Computed values

optB86b-vdW predicts that a parallel bilayer of MoS2 in AbA BcB stacking (under a vertical pressure of 0.5 GPa, sites lettered from the bottom, anions in capitals) (remark: not checked against measurements) has a valence band maximum relative to the vacuum above of -5.666 eV and a conduction band minimum relative to the vacuum above of -4.423 eV.